Computed values

Task: estimate the r2SCAN+U result for K1 Mn1 O4 in I41/a.
Answer: net magnetization 0.0 μB/atom

Q: What does r2SCAN give for Br6 Pb1 Te1 in R-3?
A: The net magnetization is 0.0 μB/atom.

Task: estimate the r2SCAN result for N3 P1 Si1 in C2/c.
Answer: net magnetization 0.0 μB/atom

Task: estimate the r2SCAN+rVV10 result for Co1 K4 Ni1 P4 in C2/m.
Answer: net magnetization 0.0 μB/atom

Q: What does PBE give for Ca2 O9 Sc5 in C2/m?
A: The net magnetization is 0.0 μB/atom.

Q: What does PBE give for Rh3 Y1 in Pm-3m?
A: The net magnetization is 0.0 μB/atom.

Q: What does r2SCAN give for Bi2 Li3 Tb1 in P-3m1 (remark: 4f moments left out)?
A: The net magnetization is 0.0 μB/atom.

Q: What does r2SCAN give for Mn4Ni5As4 in P-43m?
A: The net magnetization is 1.2 μB/atom.